Simulation summary

Si(100)-(2×1) with one H on each dimer atom and adsorbed Co(CO)3(NO) (coverage 0.85 per nm², intact) was studied in r²SCAN+rVV10 (remark: at best metastable, as a reacted form is lower in r2SCAN+rVV10), where its shortest nonbonded Co···H distance between adsorbate Co and surface H equals 3.22 Å. CoCp2 adsorbed on amorphous Al2O3 with 7.2 OH per nm² (coverage 0.90 per nm², intact) was studied in r²SCAN+rVV10 (remark: one small patch, and a learned potential made the glass; the surface is metastable, as it has a lower form), where its shortest nonbonded Co···H distance between adsorbate Co and surface H equals 3.00 Å, its largest Δd(Co-C) on adsorption equals 0.076 Å and its largest change in C-C bond length on adsorption equals -0.036 Å. CoCp(CO)2 adsorbed on β-Si3N4(0001) with 6.0 NH2 and 6.0 NH per nm² (coverage 0.67 per nm², intact) was studied in r²SCAN+rVV10, where its shortest nonbonded Co···H distance between adsorbate Co and surface H equals 3.14 Å, its largest Δd(Co-C) on adsorption equals 0.024 Å and its largest change in C-C bond length on adsorption equals 0.015 Å.